Simulation summary

crystal & system & functional & remark & shortest O–H bond length [Å] & longest O–H bond [Å] & interatomic distance between bonded O and Hf atoms [Å] & H···A contact length of the donated hydrogen bond (A = O) [Å] \\
\hline
amorphous HfO$_{2}$ bearing 6.7 OH groups per square nanometer & surface O atom (bonded to 2 H and Hf; donating an H bond to O; 1.1 Å below the adsorbate-free surface's top heavy atom) beside intact adsorbed TaCl5, coverage 0.84 per nm² & r2SCAN+rVV10 & one small patch, and a learned potential made the glass; a bond of the surface opens & 0.96 & 1.03 & 2.17 & 1.45 \\